DFT results

| formula | case | theory | remark | harmonic vibrational frequency (intensity-weighted average) [cm-1] |
|---|---|---|---|---|
| α-cristobalite SiO2(101) with 4.9 single silanols per nm² | band of the O-H stretch of weakly hydrogen-bonded OH bonded to Si (the lower in wavenumber of 2 such; 2 modes per cell) at the reacting site after the step Zn-O-H* + HfCl4 → Zn-O-HfCl3* + HCl (earlier: ZnMe2 binds at O-H and loses Me as CH4, then H2O replaces the grafted group's Me with OH, releasing CH4), 1.6 nm² cell | PBEsol | such values missed their lab check in r2SCAN+rVV10; the product may have lower forms | 3516 |